{"formula": "amorphous Si3N4 with 4.3×10¹⁴ cm⁻² NH2 and 4.3×10¹⁴ cm⁻² NH", "case": "reaction [C4H11O3Si]* + Mo(CO)6 → [C4H11O3Si]Mo(CO)5* + CO at a full inhibitor layer of butyltrihydroxysilane (bound by Si(nBu)(OH)3 + NH2* → SiC4H11O3* + NH3; 3.4 per nm²), less one molecule per cell,, cell footprint 1.16 nm², gas pressure set to 10 Pa", "xc": "transition-state theory on ωB97M-V//r2SCAN+rVV10", "remark": "not checked against measurements; an unconfirmed saddle; its edge-sharing tetrahedra may be unusually reactive; one patch of a glass that a learned potential made; the reference layer relaxed to a lower form; the separated products may be too high; the slab has a lower form; with estimated vibrations", "log₁₀ of the net reaction rate per surface site (s⁻¹) at 150 °C, side reactions ignored": -7.9, "log₁₀ of the net reaction rate per surface site (s⁻¹) at 250 °C, side reactions ignored": -6.6, "log₁₀ of the net reaction rate per surface site (s⁻¹) at 350 °C, side reactions ignored": -5.7}
{"formula": "bare Ru(0001)", "case": "reaction Hf(OtBu)4 → C16H35HfO4* + H* (by C-H scission; Hf(OtBu)4 = tetrakis(tert-butoxo)hafnium) at a full inhibitor layer of ethanol (bound by EtOH → C2H5O* + ½ H2; 5.7 per nm²), less one molecule per cell,, 1.57 nm² cell, gas at 10 Pa", "xc": "transition-state theory on optB88-vdW//r2SCAN+rVV10", "remark": "not checked against measurements; an unconfirmed saddle; assumes that the H is carried off; the inhibitors move aside, over an unknown barrier; with estimated vibrations", "log₁₀ of the net reaction rate per surface site (s⁻¹) at 150 °C, side reactions ignored": -5.2, "log₁₀ of the net reaction rate per surface site (s⁻¹) at 250 °C, side reactions ignored": -5.3, "log₁₀ of the net reaction rate per surface site (s⁻¹) at 350 °C, side reactions ignored": -5.4}
{"formula": "amorphous HfO2 film surface with an areal OH density of 6.7/nm²", "case": "reaction O-[C4H12NSi]* + Hf(OtBu)4 → O-Hf(OtBu)3* + [C4H12NSi]OtBu (Hf(OtBu)4 = tetrakis(tert-butoxo)hafnium) at a full inhibitor layer of bis(dimethylamino)dimethylsilane (bound by SiMe2(NMe2)2 + H* → SiC4H12N* + C2H7N; 1.7 per nm²), less one molecule per cell,, cell footprint 1.19 nm², gas pressure set to 10 Pa", "xc": "transition-state theory on HSE06-D3(BJ)//r2SCAN+rVV10", "remark": "not checked against measurements; crowded by its periodic images; from a constrained structure, not a true saddle; one patch of a glass that a learned potential made; with estimated vibrations", "log₁₀ of the net reaction rate per surface site (s⁻¹) at 150 °C, side reactions ignored": -8.4, "log₁₀ of the net reaction rate per surface site (s⁻¹) at 250 °C, side reactions ignored": -6.9, "log₁₀ of the net reaction rate per surface site (s⁻¹) at 350 °C, side reactions ignored": -7.0}
{"formula": "amorphous Al2O3 film surface with an areal OH density of 7.2/nm²", "case": "reaction [C4H9O3P]H* + HfCl4 → [C4H9O3P]HfCl3* + HCl at a full inhibitor layer of butylphosphonic acid (bound by BuPO3H2 + OH* → PC4H10O3* + H2O; 5.4 per nm²), less one molecule per cell,, cell footprint 1.11 nm², gas pressure set to 10 Pa", "xc": "transition-state theory on HSE06-D3(BJ)//r2SCAN+rVV10", "remark": "not checked against measurements; a chelated product may be lower; one patch of a glass that a learned potential made; the reference layer relaxed to a lower form; the slab has a lower form; with estimated vibrations", "log₁₀ of the net reaction rate per surface site (s⁻¹) at 150 °C, side reactions ignored": 1.4, "log₁₀ of the net reaction rate per surface site (s⁻¹) at 250 °C, side reactions ignored": 1.0, "log₁₀ of the net reaction rate per surface site (s⁻¹) at 350 °C, side reactions ignored": 0.8}
{"formula": "amorphous SiO2 with 4.1 OH per nm², carrying the product of O-H* + Mo(cht)(CO)3 → O-Mo(CO)3(cht·H)*", "case": "reaction Mo(CO)3(cht·H)* + H2 → MoH(CO)3* + cht·H2, 1.45 nm² cell, gas at 10 Pa", "xc": "transition-state theory on rev-vdW-DF2//r2SCAN+rVV10", "remark": "not checked against measurements; one patch of a glass that a learned potential made; the slab has a lower form", "log₁₀ of the net reaction rate per surface site (s⁻¹) at 150 °C, side reactions ignored": -10.6, "log₁₀ of the net reaction rate per surface site (s⁻¹) at 250 °C, side reactions ignored": -8.1, "log₁₀ of the net reaction rate per surface site (s⁻¹) at 350 °C, side reactions ignored": -6.5, "log₁₀ of the net reaction rate per surface site (s⁻¹) at 450 °C, side reactions ignored": -5.3}
{"formula": "bare (110) face of tungsten", "case": "reaction AlMe2(OiPr) → AlMe(OiPr)* + Me* (AlMe2(OiPr) = isopropoxodimethylaluminium) at a full inhibitor layer of acetylacetone (enol) (bound by Hacac → C5H7O2* + ½ H2; 2.7 per nm²), cell footprint 1.48 nm², gas pressure set to 10 Pa", "xc": "transition-state theory on r2SCAN+rVV10", "remark": "not checked against measurements; from a constrained structure, not a true saddle; the product can fall back, so it assumes a further step that takes 1 s; with estimated vibrations", "log₁₀ of the net reaction rate per surface site (s⁻¹) at 150 °C, side reactions ignored": -12.8, "log₁₀ of the net reaction rate per surface site (s⁻¹) at 250 °C, side reactions ignored": -13.4, "log₁₀ of the net reaction rate per surface site (s⁻¹) at 350 °C, side reactions ignored": -13.8}
{"formula": "clean TiN(100)", "case": "reaction [C5H7O2]* + Ru(PhEt)(Et-chd) → [C5H7O2]Ru(PhEt)* + Et-chd (Ru(PhEt)(Et-chd) = (1-ethyl-1,4-cyclohexadiene)(ethylbenzene)ruthenium) at a full inhibitor layer of acetylacetone (enol) (bound by Hacac → C5H7O2* + ½ H2; 3.4 per nm²), cell footprint 1.78 nm², gas pressure set to 10 Pa", "xc": "transition-state theory on rev-vdW-DF2//r2SCAN+rVV10", "remark": "not checked against measurements; from a constrained structure, not a true saddle; the final products' energy is unknown; with estimated vibrations", "log₁₀ of the net reaction rate per surface site (s⁻¹) at 150 °C, side reactions ignored": -59.0, "log₁₀ of the net reaction rate per surface site (s⁻¹) at 250 °C, side reactions ignored": -48.0, "log₁₀ of the net reaction rate per surface site (s⁻¹) at 350 °C, side reactions ignored": -40.5}